Computed values

Compound; Symmetry; Case; Method; Remark; Substitutional energy [eV]
PtNiAl2; I4/mmm; Pd substituting for Pt, 1 in 8; MACE-MPA-0 (machine-learned potential); -; 0.38
beta-trisilicon tetranitride; -; Al dopant on a Si site, site fraction 1/12; PBE; -; 1.29
hexagonal HfNb3C2N2; P-6m2, #187; S dopant on a N site, site fraction 1/8; PBE; doubtful; 2.36
InGaAl2O6; R3; Sn substituting for Ga, 1 in 4; LDA; doubtful: it includes the strain energy of another functional's geometry; 2.54
orthorhombic ordered AlP0.75As0.25; Amm2, #38; C dopant on an As site, doped at 1 in 4, biaxially strained by -1.2% in the (001) plane; PET-OMat-S (machine-learned potential); -; 1.39
rhombohedral MoW2N3; R32, #155; P dopant on a N site, site fraction 1/12; r2SCAN; -; 0.93
niobium(IV) telluride; -; Ta dopant on a Nb site in a sheet, site fraction 1/12; PBE; -; 0.32
rock-salt YSb; Fm-3m; Ti substituting for Y, 1 in 16; PET-MAD-S 1.6 (machine-learned potential); -; 2.48